DFT results

HSE06 on r²SCAN geometries gives an O atom (bonded to 1 Ga and 3 Zn; 3.29 Å from the defect) at an O vacancy holding one H (charge -1; as H on metal; the missing O was bonded to 1 Ga and 3 Zn; nearest metals Zn at 1.9 Å, Zn at 2.0 Å, Ga at 2.1 Å, Zn at 2.7 Å and Ga at 2.8 Å) in amorphous In-Ga-Zn-O (In:Ga:Zn = 1:3:6) (remark: such values missed their lab check; a learned potential made the glass; metals trap two of the electrons, and in HSE06 such forms are almost never as stable as charge +1) a ¹⁷O quadrupole coupling C_Q (eQV_zz/h) of 2.45 MHz.

HSE predicts that B on Mg's site next to Li on Mg's site in MgO [Fm-3m] (charge +1, spin 1/2, about Cs symmetry, nucleus: O with 5 Mg at 2.01 to 2.06 Å, 3.07 Å from the atom with the most spin, mean of 2 alike) (remark: HSE06, which gave the structure, may spread the hole too far) has an atomic p spin population ρp (PAW sphere) of 0.031 electrons.

r²SCAN gives interstitial Mg at the threading edge (a-type) dislocation in AlN [P63mc] (Burgers vector 1/3⟨11-20⟩, line along [0001], glide plane (1-100), core structure: 4 ring, one defect per 10.0 Å of line) (remark: not checked against measurements) a charge transition level ε(+2/+1) at the dislocation core, relative to the bulk VBM of 1.42 eV, a charge transition level ε(+1/0) at the dislocation core, relative to the bulk VBM of 1.76 eV, a charge transition level ε(0/-1) at the dislocation core, relative to the bulk VBM of 2.59 eV, an ε(+2/0) − E_VBM in the bulk of 4.13 eV and an ε(0/-1) − E_VBM in the bulk of 4.74 eV.

r²SCAN+rVV10 predicts that a C atom (in C2H5O; bonded to 2 H, O and C) of reacted EtOH (split into C2H5O (on Hf) and H (on O)) on clean a-HfO2 slab (adsorbed at an areal density of 0.84/nm²) (remark: one small patch, and a learned potential made the glass; other products may be lower) has a carbon–hydrogen bond length of 1.10 Å, a carbon–oxygen bond length of 1.42 Å, a d_C-C of 1.52 Å and a vertical distance above the highest heavy atom of the adsorbate-free surface of 1.1 Å.

transition-state theory on r²SCAN+rVV10 gives a single Pd adatom at a B step (with a triangular microfacet) of Au(111) (remark: this method missed its lab check on barriers) a single-path hop rate of a step-attached adatom along the step foot at 25 °C of 54000 s⁻¹, a single-path hop rate of a step-attached adatom along the step foot at 100 °C of 1.8e+06 s⁻¹, a single-path hop rate of a step-attached adatom along the step foot at 250 °C of 9.8e+07 s⁻¹ and a single-path hop rate of a step-attached adatom along the step foot at 400 °C of 8.9e+08 s⁻¹.

r²SCAN ΔSCF gives an O atom (neighbours Zn at 1.95 Å (which has 4 O), Ga at 1.95 Å (4 O), Zn at 1.97 Å (4 O), Ga at 2.03 Å (4 O); 2.38 Å from the defect) at an O vacancy holding one H (charge -1; as H on metal; the missing O was bonded to 2 Ga and 1 Zn; nearest metals Ga at 1.4 Å, Zn at 1.9 Å, Ga at 2.3 Å, Ga at 3.0 Å and Zn at 3.4 Å) in amorphous InGaZnO4 (remark: not checked against measurements; a learned potential made the glass; it may ionize in a larger cell; metals trap two of the electrons, and in HSE06 such forms are almost never as stable as charge +1; without the cell's charged background, about 0.2 eV higher per unit of positive charge) an O 1s BE shift vs. mean O BE of the defect-free film of 0.14 eV.

rev-vdW-DF2 predicts that the reaction SiCl2* → SiCl* + Cl* on Si-terminated Mo3Si(110) precovered with 14.8 Si per nm² (1.35 nm² cell) (remark: this method missed its lab check on clean surfaces' barriers; an adsorbed state may be short-lived; the layer has a lower arrangement that the search missed) has an activation energy from the adsorbed reactant of 0.45 eV.

rev-vdW-DF2 with HSE06 band edges predicts that C on Bi's site in rhombohedral Bi2Se3 [R-3m] (with the pure elements as reservoirs) (remark: not checked against measurements) has a ΔHf (EF = E_VBM + Eg/2) of 4.11 eV and an equilibrium charge state for a mid-gap Fermi level of 1 e.

r²SCAN gives V at an Ta site in a-Ru37Ta37N26 (mean of the per-site values) (remark: not checked against measurements; a learned potential made the glass; only 2 sites gave a value; sites were chosen for an easy hop of the host's atom) a vacancy exchange barrier with a neighboring Ta vacancy of 1.22 eV.

RPBE-D3//r²SCAN+rVV10 gives atomic N adsorbed on bare anatase TiO2(001) (areal density of adsorbates: 0.78 nm⁻²) (remark: not checked against measurements; the real surface's reconstruction is left out; the surface is metastable, as it has a lower form; a bond of the surface opens) an E_ads (negative for stable adsorption) of -2.95 eV and an adsorption energy using one-half the total energy of free N2 as the zero of 2.11 eV.

r²SCAN+rVV10//rev-vdW-DF2 gives the AlCl4* → AlCl3* + Cl* step on Al-terminated D0₂₃-ZrAl3(110) (remark: the same calculation in rev-vdW-DF2 missed its lab check; no saddle was found on the path) a barrier along the proposed path, relative to the adsorbed reactant of 0.00 eV.

HSE06 on r²SCAN geometries gives an In atom (bonded to 4 O; 3.52 Å from the defect) at an O vacancy with one H 2.5 Å away (charge +1; as H on metal; the missing O was bonded to 3 Ga; the metals nearest to the vacant site are Ga at 1.8 Å, Ga at 2.2 Å, Ga at 2.3 Å, Zn at 2.8 Å and Ga at 3.1 Å) in amorphous In-Ga-Zn oxide (In:Ga:Zn = 1:4:1) (remark: such values missed their lab check, which had only other elements; a learned potential made the glass) a ¹¹⁵In C_Q of -224 MHz.